Simulation summary

Crystal	Case	Method	Remark	Closest Mn-Al separation at the solute atom [Å]	Closest Mn-Ta separation at the solute atom [Å]	Bader charge of the manganese solute [e]	Hirshfeld magnetic moment of the Mn solute [μ_B]	Atomic volume of the Mn solute (Voronoi) [Å^3]
Mn_Sc substitutional defect at the coincidence-site interface of Al3Sc(111) and Ta-terminated WC-structured TaN(0001)	ground-state solute site, one solute per 0.87 nm² of interface, lattice-matched at 1:4 surface cells with a 0° twist, TaN strained by -1.6% and -1.6%	r2SCAN meta-GGA	an idealized interface, with no sites tried inside the TaN	2.77	3.01	-0.05	3.40	16.6